{"formula": "Ta2Cr2C3", "sg": "C2/m, #12", "xc": "MACE-MPA-0 (machine-learned potential)", "shear modulus (Hill average) [GPa]": 129.1, "Young's modulus (Hill average) [GPa]": 331.7, "Poisson's ratio (Hill average)": 0.284, "longitudinal speed of sound in a polycrystal [km/s]": 6.166, "transverse speed of sound in a polycrystal [km/s]": 3.386, "elastic Debye temperature [K]": 512.1}
{"formula": "C6F4BrNO", "sg": "P21", "xc": "rVV10", "shear modulus (Hill average) [GPa]": 4.63, "Young's modulus (Hill average) [GPa]": 12.28, "Poisson's ratio (Hill average)": 0.327}
{"formula": "Ga3In3P2As4", "sg": "P3m1, #156", "xc": "DFT (PBEsol)", "shear modulus (Hill average) [GPa]": 33.74, "Young's modulus (Hill average) [GPa]": 86.02, "elastic constant C11 [GPa]": 111.4, "elastic constant C12 [GPa]": 44.76, "elastic constant C13 [GPa]": 31.29, "elastic constant C33 [GPa]": 135.4}
{"formula": "MnCd2", "sg": "P4/mmm", "xc": "PET-OMat-S (machine-learned potential)", "remark": "not the ground state", "shear modulus (Hill average) [GPa]": 23.05, "Young's modulus (Hill average) [GPa]": 59.14, "elastic constant C11 [GPa]": 84.53, "elastic constant C12 [GPa]": 7.03, "elastic constant C13 [GPa]": 35.81, "elastic constant C33 [GPa]": 93.12}